Simulation summary

We ran r2SCAN on an O atom (bonded to 3 Ga; 2.10 Å from the defect) at an O vacancy holding two H (charge +2; as one H on metal and a hydroxyl; the missing O was bonded to 3 Ga; nearest metals Ga at 1.6 Å, Ga at 2.0 Å, Ga at 2.7 Å, Ga at 3.4 Å and Ga at 3.4 Å) in amorphous Ga-Zn mixed oxide with a molar Ga-to-Zn ratio of 2:1 (remark: not checked against measurements; a learned potential made the glass; includes a lasting rearrangement of the glass; without the cell's charged background, about 0.2 eV higher per unit of positive charge; with the core hole its sign may differ) and found that its initial-state oxygen 1s core-electron binding energy minus its mean value in the film without defects is 0.46 eV and its initial-state chemical shift of the O 1s XPS binding energy from the same atom's defect-free value is -0.27 eV.
We ran r2SCAN+rVV10 on Hf0.5Zr0.5O2 in the tetragonal P42/nmc structure with Sc replacing 6.25% of the cations and F replacing 3.12% of the anions (stress-free, Hf15Zr15Sc2O62F2 SQS supercell, one configuration) (remark: the cell is held, and may deform if free) and found that its average dynamical charge of Sc, Born (transverse) is 3.95 e, its average dynamical charge of Hf, Born (transverse) is 5.28 e, its average dynamical charge of Zr, Born (transverse) is 5.37 e, its average dynamical charge of O, Born (transverse) is -2.65 e and its average dynamical charge of F, Born (transverse) is -1.58 e.
We ran PBEsol on monoclinic (P21/c) Hf0.5Zr0.5O2 with B on 12.5% of the cation sites and compensating vacancies on 3.12% of the O sites (stress-free, one quasi-random Hf14Zr14B4O62 cell) (remark: not checked against measurements) and found that its energy referenced to the polar Pca21 structure is -65.5 meV per formula unit.
When the metathesis reaction AlF3 + Al(C2H5)3 → Al(C2H5)F2 + Al(C2H5)2F in the gas phase is calculated with ωB97X-D3(BJ), the r(Al–F) of the reacting bond in the first reactant is 1.64 Å, the Mayer bond order in reactant 1 of the Al–F bond involved in the reaction is 1.15, the Hirshfeld charge q_Al in reactant 1 is 0.86 e, the R_Al–C (reacting bond in reactant 2) is 1.96 Å, the Mayer bond order of the reacting Al-C bond in the second reactant is 1.03 and the Hirshfeld charge of the aluminum atom in the second reactant is 0.57 e.
We ran ωB97M-V//PBE0-D3(BJ) on the gas-phase reaction Ta(NEt)Et3 → Ta(NEt)Et2 + Et and found that its ΔH_diss(298 K) of the bond is 309.5 kJ mol⁻¹, its Gibbs free energy of reaction at 298 K and 1 bar is 258 kJ mol⁻¹, its Gibbs free energy of reaction at 500 K and 1 bar is 220 kJ mol⁻¹ and its Gibbs free energy of reaction at 700 K and 1 bar is 182 kJ mol⁻¹.
We ran r2SCAN+rVV10 on MeSO3H adsorbed on bare α-MoO3(010) (adsorbed without dissociation, 0.77/nm²) and found that its Bader net charge on the adsorbed molecule or its fragments is 0.01 e and its vacuum level shift upon adsorption is -0.33 eV.
When CH2CCH2 adsorbed on Ni-terminated δ-Ni2Si(100) (axes b < a < c) is calculated with rev-vdW-DF2, the shortest C–Ni bond length between adsorbate and surface is 2.00 Å, the longest carbon-hydrogen bond length in the adsorbate is 1.10 Å and the longest C–C bond in the adsorbed species is 1.40 Å.
We ran r2SCAN+rVV10 on perovskite SrTiO3:Sn (2 Sn_Ti per 8 f.u.) (one quasi-random cell, stress-free, space group Cmc21, pseudocubic axes a ≤ b ≤ c) (remark: not checked against measurements; its symmetry isn't settled) and found that its unit cell parameter a is 3.932 Å, its lattice parameter b is 3.935 Å, its c-axis length is 3.935 Å, its volume per f.u. is 60.87 Å^3, its mean octahedron–anion–octahedron bond angle is 168.2 deg and its maximum deviation of the cell angles from 90° is 0.2 deg.
When Cu-Al divacancy in Cu2Al3 (P-3m1) is calculated with r2SCAN (remark: not checked against measurements; its lowest form is 2 × Cu vacancy plus Cu on Al's site), the E_bind (2 × Cu vacancy and Cu on Al's site, isolated defects minus complex) is 0.21 eV.
When a silicon–nitrogen divacancy in β-Si3N4 (P6_3/m, hexagonal) (charge state -1, on the N site with 3 Si neighbors at 1.73 Å and the N site with 3 Si neighbors at 1.73–1.74 Å) is calculated with r2SCAN (remark: the vacancy's electrons may be shared out unevenly), the Bader charge of one N atom 2.6 Å from the defect center is -2.29 e, the Bader charge of one Si atom 2.7 Å from the defect center is 2.23 e, the Bader charge of one N atom 3.0 Å from the defect center is -2.31 e, the Bader charge of one N atom 3.3 Å from the defect center (lower value of the 2 types at that distance) is -2.32 e, the Bader charge of one N atom 3.3 Å from the defect center (higher value of the 2 types at that distance) is -1.56 e and the Bader charge of one Si atom 3.4 Å from the defect center (lower value of the 2 types at that distance) is 2.36 e.
When Se on O's site in monoclinic HfO2 (P21/c) (charge +2, on the O site with 3 Hf at 2.04 to 2.14 Å, atom: O with 1 Se at 1.92 Å and 3 Hf at 2.13 to 2.25 Å, 1.9 Å from the defect) is calculated with r2SCAN, the ground-state q_Bader(O) is -1.16 e and the Bader charge difference Δq of O (defective minus pristine crystal) is 0.13 e.
We ran B3LYP-D4/C-PCM with no outer waters on aqueous [TeO(OH)2(H2O)] (seesaw, singlet) and found that its bond distance between tellurium and the oxo oxygen is 1.839 Å, its shortest bond distance r(Te–OH) is 1.991 Å, its maximum Te–O bond length to a hydroxide ligand is 2.003 Å and its Te–O distance to the aqua ligand is 2.674 Å.
We ran RPBE on interstitial F at the (103)[010] symmetric tilt grain boundary in C11b MoSi2 (one solute atom per 0.99 nm²) (remark: not checked against measurements) and found that its solute-induced change in the work of separation per solute atom in the Rice-Wang model, solute staying where cleavage leaves it (negative = embrittling) is -4.68 eV.
We ran transition-state theory on r2SCAN+rVV10 on the reaction O-H* + SnMe4 → O-SnMe3* + CH4 (first ligand exchange) on hydroxyl-covered β-Ga2O3(010) surface bearing 5.8 terminal and 5.8 bridging OH groups nm⁻² (1.37 nm² slab cell) (remark: this method missed its lab check on barriers) and found that its log10 of the rate constant in s⁻¹ from the adsorbed state at 100 °C is -4.5, its log10 of the rate constant in s⁻¹ from the adsorbed state at 200 °C is -0.9, its log10 of the rate constant in s⁻¹ from the adsorbed state at 300 °C is 1.4 and its log10 of the rate constant in s⁻¹ from the adsorbed state at 400 °C is 3.1.
When HfO2 + 6.25 at.% La + 3.12 at.% Mo (cation basis), orthorhombic Pbca, antipolar (stress-free, Hf29La2MoO64 SQS supercell, one configuration) is calculated with r2SCAN (remark: not checked against measurements), the calculated band gap Eg (counting any defect levels) is 2.1 eV.
We ran r2SCAN on vacancy-compensated Sc-doped Pca2₁ HfO2, Sc on 6.25% of cation sites and vacancies on 1.56% of O sites (ε_biax = -2%, (001) film, one Hf30Sc2O63 SQS, monodomain, axes: 1 long, 3 along P (P = 0 in fluorite)) (remark: not checked against measurements) and found that its e33 piezoelectric coefficient is -0.53 C/m2, its e31 piezoelectric coefficient is -0.84 C/m2, its e32 piezoelectric coefficient is -1.35 C/m2, its e15 piezoelectric coefficient is -0.04 C/m2 and its e24 piezoelectric coefficient is 0.75 C/m2.